DFT results

Crystal & Symmetry & Method & Remark & Result & measured \\
\hline
AuAsSe & Pca21 & r²SCAN+rVV10 and r²SCAN & signs depend on the cell's orientation & piezoelectric charge coefficient d15 1.4 pC/N; piezoelectric charge coefficient d24 4.3 pC/N; piezoelectric charge coefficient d31 -6.5 pC/N; piezoelectric charge coefficient d32 1.1 pC/N; piezoelectric charge coefficient d33 3.0 pC/N & - \\
Ag2In2TeS3 & C2 & r²SCAN+rVV10 and r²SCAN & signs depend on the cell's orientation & piezoelectric charge coefficient d34 14.7 pC/N; piezoelectric charge coefficient d36 9.1 pC/N & - \\
V$_{3}$WSe$_{8}$ & Cm & r²SCAN+U+rVV10 and PBEsol+U & signs depend on the cell's orientation & piezoelectric charge coefficient d11 3.1 pC/N; piezoelectric charge coefficient d12 0.0 pC/N; piezoelectric charge coefficient d13 -1.1 pC/N; piezoelectric charge coefficient d15 1.0 pC/N; piezoelectric charge coefficient d24 -11.8 pC/N; piezoelectric charge coefficient d26 3.2 pC/N & - \\
MgBeTe$_{2}$ & I$\bar{4}$2d & r²SCAN+rVV10 and r²SCAN & signs depend on the cell's orientation & piezoelectric charge coefficient d14 0.5 pC/N; piezoelectric charge coefficient d36 2.8 pC/N & - \\
ferroelectric NaNO$_{2}$ & - & DFT (r2SCAN) & signs depend on the cell's orientation & piezoelectric charge coefficient d15 21.9 pC/N; piezoelectric charge coefficient d24 -8.8 pC/N; piezoelectric charge coefficient d31 1.6 pC/N; piezoelectric charge coefficient d32 1.1 pC/N; piezoelectric charge coefficient d33 -0.8 pC/N & - \\
Mg$_{2}$MnN$_{3}$ & Cmc2$_{1}$ & r²SCAN and HSE06 & signs depend on the cell's orientation & piezoelectric charge coefficient d15 2.7 pC/N; piezoelectric charge coefficient d24 1.2 pC/N; piezoelectric charge coefficient d31 60.8 pC/N; piezoelectric charge coefficient d32 89.2 pC/N; piezoelectric charge coefficient d33 -210 pC/N & - \\
MgV5O12 & P1 & r²SCAN+U and HSE06 & signs depend on the cell's orientation & piezoelectric charge coefficient d11 0.0 pC/N; piezoelectric charge coefficient d12 -0.8 pC/N; piezoelectric charge coefficient d13 -0.9 pC/N; piezoelectric charge coefficient d14 -1.0 pC/N; piezoelectric charge coefficient d15 4.4 pC/N; piezoelectric charge coefficient d16 -2.7 pC/N & - \\
Sr$_{2}$Si$_{5}$N$_{8}$ & Pmn2$_{1}$ & DFT (r2SCAN) & signs depend on the cell's orientation & piezoelectric charge coefficient d15 1.4 pC/N; piezoelectric charge coefficient d24 0.9 pC/N; piezoelectric charge coefficient d31 0.3 pC/N; piezoelectric charge coefficient d32 -0.2 pC/N; piezoelectric charge coefficient d33 -0.1 pC/N & - \\
La$_{2}$Si$_{2}$O$_{7}$ & P1 & DFT (r2SCAN) & signs depend on the cell's orientation & piezoelectric charge coefficient d11 0.3 pC/N; piezoelectric charge coefficient d12 -0.8 pC/N; piezoelectric charge coefficient d13 1.2 pC/N; piezoelectric charge coefficient d14 -1.4 pC/N; piezoelectric charge coefficient d15 2.3 pC/N; piezoelectric charge coefficient d16 0.0 pC/N & - \\
Si$_{2}$BP & I$\bar{4}$2d & DFT (r2SCAN) & signs depend on the cell's orientation & piezoelectric charge coefficient d14 1.5 pC/N; piezoelectric charge coefficient d36 1.8 pC/N & - \\
Al$_{2}$GeSe & I$\bar{4}$2d & DFT (r2SCAN) & signs depend on the cell's orientation & piezoelectric charge coefficient d14 5.4 pC/N; piezoelectric charge coefficient d36 4.0 pC/N & - \\
CaMgSc$_{4}$S$_{8}$ & R3m & DFT (r2SCAN) & signs depend on the cell's orientation & piezoelectric charge coefficient d15 -10.9 pC/N; piezoelectric charge coefficient d22 4.0 pC/N; piezoelectric charge coefficient d31 -4.2 pC/N; piezoelectric charge coefficient d33 9.1 pC/N & - \\
Ti5O9 & P1 & r²SCAN+U and HSE06 & signs depend on the cell's orientation & piezoelectric charge coefficient d21 0.3 pC/N; piezoelectric charge coefficient d22 -3.5 pC/N; piezoelectric charge coefficient d23 1.0 pC/N; piezoelectric charge coefficient d24 -1.5 pC/N; piezoelectric charge coefficient d25 -2.7 pC/N; piezoelectric charge coefficient d26 -2.9 pC/N & - \\
Ca$_{3}$Mo$_{2}$O$_{7}$ & Cc & r²SCAN+U and HSE06 & signs depend on the cell's orientation & piezoelectric charge coefficient d11 -0.1 pC/N; piezoelectric charge coefficient d12 -0.2 pC/N; piezoelectric charge coefficient d13 0.4 pC/N; piezoelectric charge coefficient d15 1.2 pC/N; piezoelectric charge coefficient d24 -1.3 pC/N; piezoelectric charge coefficient d26 -0.7 pC/N & - \\
FeSi$_{4}$As$_{4}$ & P1 & DFT (r2SCAN) & signs depend on the cell's orientation & piezoelectric charge coefficient d21 -0.5 pC/N; piezoelectric charge coefficient d22 0.5 pC/N; piezoelectric charge coefficient d23 0.4 pC/N; piezoelectric charge coefficient d24 -0.1 pC/N; piezoelectric charge coefficient d25 0.5 pC/N; piezoelectric charge coefficient d26 0.6 pC/N & - \\
ZnFeSn$_{2}$O$_{6}$ & P1 & r²SCAN+U and HSE06 & signs depend on the cell's orientation & piezoelectric charge coefficient d11 0.6 pC/N; piezoelectric charge coefficient d12 -0.8 pC/N; piezoelectric charge coefficient d13 -1.4 pC/N; piezoelectric charge coefficient d14 -3.6 pC/N; piezoelectric charge coefficient d15 -9.4 pC/N; piezoelectric charge coefficient d16 -2.0 pC/N & - \\
Ga$_{2}$Se$_{2}$S & Cc & DFT (r2SCAN) & signs depend on the cell's orientation & piezoelectric charge coefficient d31 -1.4 pC/N; piezoelectric charge coefficient d32 -2.1 pC/N; piezoelectric charge coefficient d33 2.5 pC/N; piezoelectric charge coefficient d35 -1.1 pC/N & - \\
Na5Tb4Si4O16F & I-4 & DFT (r2SCAN) & signs depend on the cell's orientation & piezoelectric charge coefficient d14 -1.1 pC/N; piezoelectric charge coefficient d15 -0.3 pC/N; piezoelectric charge coefficient d31 -3.0 pC/N; piezoelectric charge coefficient d36 -4.2 pC/N & - \\
Ni3Cr2O8 & C2221 & PBEsol+U & signs depend on the cell's orientation & piezoelectric charge coefficient d14 8.1 pC/N; piezoelectric charge coefficient d25 -4.9 pC/N; piezoelectric charge coefficient d36 1.1 pC/N & - \\
InP & - & r²SCAN+rVV10 and r²SCAN & signs depend on the cell's orientation & piezoelectric charge coefficient d14 0.8 pC/N & InP (zincblende, F-43m): piezoelectric coefficient d14 = -1.8 pC/N (300 K, converted from measured e14 using c44; Fe-doped) \\
Tl$_{2}$HgGeTe$_{4}$ & I$\bar{4}$2m & r²SCAN+rVV10 and r²SCAN & signs depend on the cell's orientation & piezoelectric charge coefficient d14 30.6 pC/N; piezoelectric charge coefficient d36 28.5 pC/N & - \\
AgGeBO$_{4}$ & I$\bar{4}$ & DFT (r2SCAN) & signs depend on the cell's orientation & piezoelectric charge coefficient d14 0.7 pC/N; piezoelectric charge coefficient d15 -4.4 pC/N; piezoelectric charge coefficient d31 1.7 pC/N; piezoelectric charge coefficient d36 -9.4 pC/N & - \\
SrCa$_{3}$Sn$_{4}$O$_{12}$ & Pm & DFT (r2SCAN) & signs depend on the cell's orientation & piezoelectric charge coefficient d31 0.0 pC/N; piezoelectric charge coefficient d32 0.1 pC/N; piezoelectric charge coefficient d33 -0.2 pC/N; piezoelectric charge coefficient d35 -0.3 pC/N & - \\
BaLaNiNbO$_{6}$ & P1 & r²SCAN+U and HSE06 & signs depend on the cell's orientation & piezoelectric charge coefficient d21 1.5 pC/N; piezoelectric charge coefficient d22 6.3 pC/N; piezoelectric charge coefficient d23 -3.2 pC/N; piezoelectric charge coefficient d24 4.2 pC/N; piezoelectric charge coefficient d25 -1.2 pC/N; piezoelectric charge coefficient d26 -5.6 pC/N & - \\
luzonite Ga$_{0.75}$Al$_{0.25}$As & P$\bar{4}$3m & DFT (r2SCAN) & signs depend on the cell's orientation & piezoelectric charge coefficient d14 -3.3 pC/N & - \\
MgAl$_{2}$TeSe$_{3}$ & P1 & r²SCAN+rVV10 and r²SCAN & signs depend on the cell's orientation & piezoelectric charge coefficient d11 -1.0 pC/N; piezoelectric charge coefficient d12 0.7 pC/N; piezoelectric charge coefficient d13 -0.3 pC/N; piezoelectric charge coefficient d14 4.5 pC/N; piezoelectric charge coefficient d15 -0.8 pC/N; piezoelectric charge coefficient d16 0.2 pC/N & - \\
α-HIO$_{3}$ & - & r²SCAN+rVV10 and r²SCAN & signs depend on the cell's orientation & piezoelectric charge coefficient d14 -25.4 pC/N; piezoelectric charge coefficient d25 -19.9 pC/N; piezoelectric charge coefficient d36 -33.6 pC/N & - \\
ordered MgTe$_{0.25}$Se$_{0.75}$ & R3m & r²SCAN+rVV10 and r²SCAN & signs depend on the cell's orientation & piezoelectric charge coefficient d15 -5.5 pC/N; piezoelectric charge coefficient d22 3.5 pC/N; piezoelectric charge coefficient d31 -2.5 pC/N; piezoelectric charge coefficient d33 5.4 pC/N & - \\
Nb$_{2}$Rh$_{2}$GaSb & I$\bar{4}$2d & DFT (r2SCAN) & signs depend on the cell's orientation & piezoelectric charge coefficient d14 5.5 pC/N; piezoelectric charge coefficient d36 6.0 pC/N & - \\
MgSnAsP & I2$_{1}$2$_{1}$2$_{1}$ & r²SCAN+rVV10 and r²SCAN & signs depend on the cell's orientation & piezoelectric charge coefficient d14 2.9 pC/N; piezoelectric charge coefficient d25 2.9 pC/N; piezoelectric charge coefficient d36 3.0 pC/N & - \\
BiMg$_{2}$InO$_{6}$ & R3 & DFT (r2SCAN) & signs depend on the cell's orientation & piezoelectric charge coefficient d11 -1.1 pC/N; piezoelectric charge coefficient d14 0.3 pC/N; piezoelectric charge coefficient d15 -1.1 pC/N; piezoelectric charge coefficient d22 -0.9 pC/N; piezoelectric charge coefficient d31 0.3 pC/N; piezoelectric charge coefficient d33 3.2 pC/N & - \\
Ca2Si5N8 & Cc & DFT (r2SCAN) & signs depend on the cell's orientation & piezoelectric charge coefficient d11 0.0 pC/N; piezoelectric charge coefficient d12 -0.1 pC/N; piezoelectric charge coefficient d13 -0.2 pC/N; piezoelectric charge coefficient d15 -0.5 pC/N; piezoelectric charge coefficient d24 0.1 pC/N; piezoelectric charge coefficient d26 1.0 pC/N & - \\